Simulation summary

clean (111) surface of iridium, surface Ir atom (bonded to 9 Ir, and to Zn of the adsorbate; level with the adsorbate-free surface's top heavy atom; one of 3 alike) beside the adsorbed product of the step ZnEt* → Zn* + Et* (earlier: ZnEt2 dissociates at its bond to Et), coverage 0.98 × 10¹⁴ cm⁻² by PBEsol ΔSCF on r²SCAN+rVV10 geometries (remark: its lab check passed, but had no case like this; the product may have lower forms) → Ir 4f7/2 BE (vs. EF, one-point calibration to experiment) 60.32 eV, Ir 4f7/2 relative binding energy (substrate line set to zero) -0.49 eV